Calculated properties

Compound & Case & Functional & Remark & Enthalpy change from the free reactants at 298 K [kJ mol⁻¹] \\
\hline
the product complex of the gas-phase protolysis GaF2I + HI → GaFI2 + HF & singlet & r2SCAN-D4//ωB97X-D3(BJ) & not checked against measurements & -74.6 \\